* a-InZnO (In:Zn = 1:1), In atom (bonded to 5 O at 2.08 to 2.14 Å), sample 1, generated by quenching, no defect introduced: r²SCAN with semicore states (remark: such values missed their lab check, which had only other elements; a learned potential made the glass) quadrupole coupling C_Q of ¹¹⁵In 168 MHz
* a-InZnO (In:Zn = 1:5), In atom (bonded to 5 O; 3.42 Å from the defect) at an O vacancy holding one H (charge -1; as H on metal; the missing O was bonded to 4 Zn; nearest metals Zn at 1.8 Å, Zn at 1.9 Å, Zn at 2.1 Å, Zn at 2.7 Å and Zn at 3.1 Å): HSE06 on r²SCAN geometries (remark: such values missed their lab check, which had only other elements; a learned potential made the glass; it may ionize in a larger cell; metals trap two of the electrons, and in HSE06 such forms are almost never as stable as charge +1) quadrupole coupling C_Q of ¹¹⁵In 191 MHz